First-principles data

formula & symmetry & measured & method & remark & ΔHf [eV/atom] \\
\hline
BaGa2ZrO6 & P4/mmm & - & WC & - & -2.26 \\
MnFeCo3Pd3 & Pmmm & - & PET-OMat-S (machine-learned potential) & - & 0.00 \\
SiO2 & I4_1/amd & SiO2 (amorphous): formation enthalpy = -903.49 kJ/mol (298.15 K) & SCAN & doubtful: it includes the strain energy of another functional's geometry & -2.89 \\
CsZn2Al2 & I4/mmm & - & PBEsol & - & 0.23 \\
NiPtAg2Au4 & P4/mmm & - & vdW-DF & doubtful: it includes the strain energy of another functional's geometry & 0.15 \\
Mo4S7Se & R3m & - & PBEsol & doubtful: it includes the strain energy of another functional's geometry & -0.70 \\
AlB3N3Sb & Pmm2 & - & PET-MAD-S 1.6 (machine-learned potential) & doubtful: it includes the strain energy of another functional's geometry & -0.24 \\
BaAl2HfO6 & Imm2 & - & LDA & doubtful: it includes the strain energy of another functional's geometry & -3.43 \\
HgZn3S4 & P3m1 & - & PBE+D3(BJ) & doubtful: it includes the strain energy of another functional's geometry & -0.69 \\
Sn4GeSiO8 & P3m1 & - & RPBE & doubtful: it includes the strain energy of another functional's geometry & -1.22 \\
TiSiO4 & P2_1/c & - & MACE-MPA-0 (machine-learned potential) & - & -2.93 \\
NaCuCl2 & Amm2 & - & PBEsol & - & -1.02 \\